Calculated properties

MACE-MPA-0 (machine-learned potential) gives scheelite-type YAsO$_{4}$ an elastic stiffness coefficient c$_{44}$ of 56.39 GPa, a ν (Hill average) of 0.310, a longitudinal sound speed in the polycrystalline material of 6.621 km/s, a v$_{t}$ (polycrystal) of 3.473 km/s and a Debye temperature (elastic) of 502.3 K. PET-OMat-S (machine-learned potential) gives Ti$_{6}$NiAs$_{2}$ in P$\bar{6}$2m an elastic stiffness coefficient c$_{44}$ of 78.37 GPa, a ν (Hill average) of 0.282, a longitudinal sound speed in the polycrystalline material of 6.235 km/s, a v$_{t}$ (polycrystal) of 3.435 km/s and a Debye temperature (elastic) of 454.5 K. PET-OMat-S (machine-learned potential) predicts that LaRuCoB2 in I-4m2 has an elastic stiffness coefficient c$_{44}$ of 41.13 GPa, a ν (Hill average) of 0.262, a longitudinal sound speed in the polycrystalline material of 5.298 km/s, a v$_{t}$ (polycrystal) of 3.010 km/s and a Debye temperature (elastic) of 407.9 K. MACE-MPA-0 (machine-learned potential) gives RbSrTlCl6 in P312 an elastic stiffness coefficient c$_{44}$ of 2.97 GPa, a ν (Hill average) of 0.320, a longitudinal sound speed in the polycrystalline material of 2.195 km/s, a v$_{t}$ (polycrystal) of 1.130 km/s and a Debye temperature (elastic) of 112.6 K. PET-OMat-S (machine-learned potential) predicts that BaMg2Au2 in I4/mmm has an elastic stiffness coefficient c$_{44}$ of 20.85 GPa, a ν (Hill average) of 0.333, a longitudinal sound speed in the polycrystalline material of 2.953 km/s, a v$_{t}$ (polycrystal) of 1.477 km/s and a Debye temperature (elastic) of 166.7 K. PET-OMat-S+D3(BJ) (machine-learned potential) gives Mg$_{2}$CdZnS$_{4}$ in P$\bar{4}$m2 an elastic stiffness coefficient c$_{44}$ of 28.11 GPa, a ν (Hill average) of 0.356, a longitudinal sound speed in the polycrystalline material of 5.186 km/s, a v$_{t}$ (polycrystal) of 2.449 km/s and a Debye temperature (elastic) of 291.9 K. PET-OMat-S (machine-learned potential) gives Ni2LaSrN2 in P-4m2, tetragonal an elastic stiffness coefficient c$_{44}$ of 31.45 GPa, a ν (Hill average) of 0.326, a longitudinal sound speed in the polycrystalline material of 5.032 km/s, a v$_{t}$ (polycrystal) of 2.558 km/s and a Debye temperature (elastic) of 333.1 K. PET-MAD-S 1.6 (machine-learned potential) predicts that HfMo$_{5}$ in P4/mmm has an elastic stiffness coefficient c$_{44}$ of 89.15 GPa, a ν (Hill average) of 0.268, a longitudinal sound speed in the polycrystalline material of 5.228 km/s, a v$_{t}$ (polycrystal) of 2.941 km/s and a Debye temperature (elastic) of 382.3 K. PET-OMAD-S+D3(BJ) (machine-learned potential) predicts that PbSi$_{7}$C$_{8}$ in P$\bar{4}$m2 has an elastic stiffness coefficient c$_{44}$ of 204.2 GPa, a ν (Hill average) of 0.192, a longitudinal sound speed in the polycrystalline material of 9.299 km/s, a v$_{t}$ (polycrystal) of 5.743 km/s and a Debye temperature (elastic) of 849.4 K. MACE-MPA-0 (machine-learned potential) gives In2Ga2BSb5 in I-4m2 an elastic stiffness coefficient c$_{44}$ of 27.41 GPa, a ν (Hill average) of 0.319, an empirical Vickers hardness estimate of 3.076 GPa, a longitudinal sound speed in the polycrystalline material of 3.717 km/s, a v$_{t}$ (polycrystal) of 1.918 km/s and a Debye temperature (elastic) of 206.6 K. HISS gives ScAg2Zn in Fm-3m an elastic stiffness coefficient c$_{44}$ of 47.80 GPa and a ν (Hill average) of 0.368. PET-OMAD-S (machine-learned potential) gives Y$_{2}$IrIn in P4/mmm an elastic stiffness coefficient c$_{44}$ of 50.57 GPa, a ν (Hill average) of 0.326, a longitudinal sound speed in the polycrystalline material of 3.657 km/s, a v$_{t}$ (polycrystal) of 1.856 km/s and a Debye temperature (elastic) of 219.0 K.